Calculated properties

[RS-DDH] AgAlTe2 (I-42d), Hf substituting for Ag, 1 in 10: computed largest spacing between adjacent energy levels near the Fermi level = 1.006 eV, net spin magnetic moment per cell = 1 μ_B, largest local spin magnetic moment μ_spin = 0.982 μ_B [lab value: undoped AgAlTe2 (chalcopyrite, I-42d): band gap = 2.27 eV (direct)]